{"compound": "Ga vacancy with added 2 H near the interface of amorphous SiO2 on amorphous InGaZnO4 (model 2)", "system": "at a depth of 2.4 Å in amorphous InGaZnO4 from interface 1", "method": "HSE06", "remark": "one site in one model; a metastable level; includes a wider rearrangement of the stack; this method missed its lab check", "ε(0/-1) − E_VBM, a-InGaZnO4 [eV]": 0.70}